| Formula | Space group | Theory | Mean clamped-ion dielectric constant | Orientationally averaged refractive index in the long-wavelength limit |
|---|---|---|---|---|
| YbHOSe | P21/m | EV93 | 5.139 | 2.267 |